Computed values

| compound | case | functional | remark | result |
|---|---|---|---|---|
| isolated Mg⁰–I⁰ atom pair | lowest electronic state found, relative to the separated-atom limit | scalar-relativistic Hartree-Fock | not checked against measurements | interaction energy at a separation of 0.5 Å 1222.8 eV; interaction energy at a separation of 0.6 Å 724.8 eV; interaction energy at a separation of 0.7 Å 453.8 eV; interaction energy at a separation of 0.8 Å 281.0 eV; interaction energy at a separation of 0.9 Å 176.2 eV; interaction energy at a separation of 1 Å 114.2 eV |
| isolated F⁰–Se⁰ atom pair | lowest electronic state found, relative to the separated-atom limit | scalar-relativistic Hartree-Fock | not checked against measurements | interaction energy at a separation of 1 Å 40.64 eV; interaction energy at a separation of 1.1 Å 21.84 eV; interaction energy at a separation of 1.2 Å 11.04 eV; interaction energy at a separation of 1.3 Å 4.893 eV; interaction energy at a separation of 1.4 Å 1.492 eV; interaction energy at a separation of 1.5 Å -0.285 eV |
| isolated Cl⁰–Ge⁰ atom pair | lowest electronic state found, relative to the separated-atom limit | scalar-relativistic ωB97M-V | not checked against measurements | interaction energy at a separation of 1.1 Å 57.30 eV; interaction energy at a separation of 1.2 Å 36.42 eV; interaction energy at a separation of 1.3 Å 22.13 eV; interaction energy at a separation of 1.4 Å 12.51 eV; interaction energy at a separation of 1.5 Å 6.141 eV; interaction energy at a separation of 1.6 Å 1.990 eV |
| isolated Rh⁰–I⁰ atom pair | lowest electronic state found, relative to the separated-atom limit | scalar-relativistic CCSD(T) | not checked against measurements | interaction energy at a separation of 1.6 Å 16.71 eV; interaction energy at a separation of 1.8 Å 4.796 eV; interaction energy at a separation of 2 Å -0.150 eV; interaction energy at a separation of 2.2 Å -2.016 eV |
| isolated Ca⁰–In⁰ atom pair | lowest electronic state found, relative to the separated-atom limit | scalar-relativistic LDA | not checked against measurements | interaction energy at a separation of 0.25 Å 10109.9 eV; interaction energy at a separation of 0.3 Å 6678.6 eV; interaction energy at a separation of 0.35 Å 4496.3 eV; interaction energy at a separation of 0.4 Å 3153.5 eV; interaction energy at a separation of 0.45 Å 2284.7 eV; interaction energy at a separation of 0.5 Å 1702.5 eV |
| isolated Be⁰–Al⁰ atom pair | lowest electronic state found, relative to the separated-atom limit | scalar-relativistic ωB97M-V | not checked against measurements | interaction energy at a separation of 1.2 Å 12.43 eV; interaction energy at a separation of 1.3 Å 9.012 eV; interaction energy at a separation of 1.4 Å 6.384 eV; interaction energy at a separation of 1.5 Å 4.417 eV; interaction energy at a separation of 1.6 Å 2.997 eV; interaction energy at a separation of 1.8 Å 1.289 eV |
| isolated Li⁰–Ta⁰ atom pair | lowest electronic state found, relative to the separated-atom limit | scalar-relativistic PBE0 | not checked against measurements; lacks spin-orbit coupling, which matters here | interaction energy at a separation of 0.7 Å 121.7 eV; interaction energy at a separation of 0.8 Å 75.47 eV; interaction energy at a separation of 0.9 Å 47.39 eV; interaction energy at a separation of 1 Å 29.89 eV; interaction energy at a separation of 1.1 Å 18.98 eV; interaction energy at a separation of 1.2 Å 12.24 eV |
| an isolated pair of neutral Na and P atoms | lowest electronic state found, relative to the separate atoms | scalar-relativistic ωB97M-V | not checked against measurements | interaction energy at a separation of 1.4 Å 9.790 eV; interaction energy at a separation of 1.5 Å 7.108 eV; interaction energy at a separation of 1.6 Å 5.159 eV; interaction energy at a separation of 1.8 Å 2.173 eV; interaction energy at a separation of 2 Å 0.347 eV; interaction energy at a separation of 2.2 Å -0.783 eV |
| isolated H⁰–Sc⁰ atom pair | lowest electronic state found, relative to the separated-atom limit | scalar-relativistic LDA | not checked against measurements | interaction energy at a separation of 0.6 Å 39.13 eV; interaction energy at a separation of 0.7 Å 23.03 eV; interaction energy at a separation of 0.8 Å 13.81 eV; interaction energy at a separation of 0.9 Å 8.109 eV; interaction energy at a separation of 1 Å 4.365 eV; interaction energy at a separation of 1.1 Å 1.810 eV |
| an isolated pair of neutral F and W atoms | lowest electronic state found, relative to the separate atoms | scalar-relativistic PBE0 | not checked against measurements | interaction energy at a separation of 0.5 Å 966.7 eV; interaction energy at a separation of 0.6 Å 523.2 eV; interaction energy at a separation of 0.7 Å 288.9 eV |
| isolated O⁰–Ni⁰ atom pair | lowest electronic state found, relative to the separated-atom limit | scalar-relativistic CCSD(T) | not checked against measurements | interaction energy at a separation of 0.125 Å 10765.4 eV; interaction energy at a separation of 0.15 Å 7771.8 eV; interaction energy at a separation of 0.2 Å 4397.7 eV; interaction energy at a separation of 0.25 Å 2722.0 eV; interaction energy at a separation of 0.3 Å 1812.2 eV; interaction energy at a separation of 0.35 Å 1264.6 eV |
| isolated Y⁰–Pd⁰ atom pair | lowest electronic state found, relative to the separated-atom limit | scalar-relativistic LDA | not checked against measurements | interaction energy at a separation of 2.2 Å -4.504 eV |
| homonuclear pair of neutral sodium atoms in isolation | lowest electronic state found, relative to the separated-atom limit | scalar-relativistic CCSD(T) | not checked against measurements | interaction energy at a separation of 0.35 Å 847.7 eV; interaction energy at a separation of 0.4 Å 598.9 eV; interaction energy at a separation of 0.45 Å 436.0 eV; interaction energy at a separation of 0.5 Å 327.3 eV; interaction energy at a separation of 0.6 Å 202.6 eV; interaction energy at a separation of 0.7 Å 141.7 eV |
| isolated He⁰–Cs⁰ atom pair | lowest electronic state found, relative to the separated-atom limit | scalar-relativistic Hartree-Fock | not checked against measurements | interaction energy at a separation of 0.35 Å 671.6 eV; interaction energy at a separation of 0.4 Å 490.0 eV; interaction energy at a separation of 0.45 Å 370.1 eV; interaction energy at a separation of 0.5 Å 286.3 eV; interaction energy at a separation of 0.6 Å 176.9 eV; interaction energy at a separation of 0.7 Å 111.9 eV |
| an isolated pair of neutral O and P atoms | lowest electronic state found, relative to the separate atoms | scalar-relativistic Hartree-Fock | not checked against measurements | interaction energy at a separation of 0.35 Å 831.2 eV; interaction energy at a separation of 0.4 Å 589.0 eV; interaction energy at a separation of 0.45 Å 430.9 eV; interaction energy at a separation of 0.5 Å 324.9 eV; interaction energy at a separation of 0.6 Å 199.9 eV; interaction energy at a separation of 0.7 Å 125.5 eV |
| isolated Sr⁰–In⁰ atom pair | lowest electronic state found, relative to the separated-atom limit | scalar-relativistic CCSD(T) | not checked against measurements | interaction energy at a separation of 0.4 Å 5267.9 eV; interaction energy at a separation of 0.45 Å 3721.0 eV; interaction energy at a separation of 0.5 Å 2716.7 eV; interaction energy at a separation of 0.6 Å 1563.6 eV; interaction energy at a separation of 0.7 Å 944.8 eV; interaction energy at a separation of 0.8 Å 571.1 eV |